Simulation summary

Within r2SCAN + SOC, K3Y2CrSe6 [C2/m] is found to have a magnetocrystalline anisotropy constant of 0.0012 MJ/m³ and a MCA energy of 0.0024 meV per magnetic atom.
MnFe5Co6 [Immm] was studied in r2SCAN + SOC, where its magnetocrystalline anisotropy constant equals 0.043 MJ/m³, its MCA energy equals 0.0031 meV per magnetic atom, its anisotropy field equals 0.045 T, its κ (magnetic hardness) equals 0.10 and its theoretical limit of the magnetic energy product (BH)_max equals 85 kJ/m³.
Within r2SCAN + SOC, Na2GaVF8 [Cmmm] is found to have a magnetocrystalline anisotropy constant of 0.060 MJ/m³ and a MCA energy of 0.056 meV per magnetic atom.
Within r2SCAN + SOC, InVF6 [R-3] is found to have a magnetocrystalline anisotropy constant of -0.21 MJ/m³ and a MCA energy of -0.14 meV per magnetic atom.
Within r2SCAN + SOC, FeNi3 [Pmmn] is found to have a magnetocrystalline anisotropy constant of 0.68 MJ/m³, a MCA energy of 0.046 meV per magnetic atom, an anisotropy field of 1.3 T, a κ (magnetic hardness) of 0.68 and a theoretical limit of the magnetic energy product (BH)_max of 375 kJ/m³. Experimentally, FeNi3 (Pm-3m) has a magnetic anisotropy constant of -0.0025 MJ/m³ (K1, slowly cooled, atomically ordered).
hcp iron was studied in r2SCAN + SOC, where its magnetocrystalline anisotropy constant equals -1.74 MJ/m³ and its MCA energy equals -0.13 meV per magnetic atom. When Fe (Im-3m) is measured, the magnetic anisotropy constant is 0.0472 MJ/m³ (300 K).
Y3Co2Au [P4/mmm] was studied in r2SCAN + SOC, where its magnetocrystalline anisotropy constant equals -0.97 MJ/m³ and its MCA energy equals -0.38 meV per magnetic atom.
Within r2SCAN + SOC, Ti2CoAs [P21/m] is found to have a magnetocrystalline anisotropy constant of 0.0017 MJ/m³ and a MCA energy of 0.0006 meV per magnetic atom.
Within r2SCAN + SOC, Hf4Co [I4/m] is found to have a magnetocrystalline anisotropy constant of 0.41 MJ/m³ and a MCA energy of 0.25 meV per magnetic atom.
Within r2SCAN + SOC, CaFeP [P4/nmm] is found to have a magnetocrystalline anisotropy constant of -0.071 MJ/m³ and a MCA energy of -0.024 meV per magnetic atom.
CoPt [Pmma] was studied in r2SCAN + SOC, where its magnetocrystalline anisotropy constant equals 7.05 MJ/m³, its MCA energy equals 1.2 meV per magnetic atom, its anisotropy field equals 16 T, its κ (magnetic hardness) equals 2.69 and its theoretical limit of the magnetic energy product (BH)_max equals 243 kJ/m³. In the lab, CoPt (L1_0, P4/mmm) shows a magnetic anisotropy constant of 4.9 MJ/m³ (K1).
Within r2SCAN + SOC, CrMnPt14 [P4/mmm] is found to have a magnetocrystalline anisotropy constant of -0.56 MJ/m³ and a MCA energy of -0.42 meV per magnetic atom.
Within r2SCAN + SOC, VCo5 [Cmmm] is found to have a magnetocrystalline anisotropy constant of 0.20 MJ/m³, a MCA energy of 0.014 meV per magnetic atom, an anisotropy field of 0.44 T, a κ (magnetic hardness) of 0.44 and a theoretical limit of the magnetic energy product (BH)_max of 241 kJ/m³.
Within r2SCAN + SOC, NbFe6P4 [P-6m2] is found to have a magnetocrystalline anisotropy constant of 0.12 MJ/m³ and a MCA energy of 0.016 meV per magnetic atom.
Ni9RuGa2 [P4/mmm] was studied in r2SCAN + SOC, where its magnetocrystalline anisotropy constant equals 0.28 MJ/m³, its MCA energy equals 0.040 meV per magnetic atom, its anisotropy field equals 1.3 T, its κ (magnetic hardness) equals 1.11 and its theoretical limit of the magnetic energy product (BH)_max equals 57 kJ/m³.
Within r2SCAN + SOC, Hf3Co8Zn [R3m] is found to have a magnetocrystalline anisotropy constant of 0.87 MJ/m³, a MCA energy of 0.11 meV per magnetic atom, an anisotropy field of 3.2 T, a κ (magnetic hardness) of 1.52 and a theoretical limit of the magnetic energy product (BH)_max of 94 kJ/m³.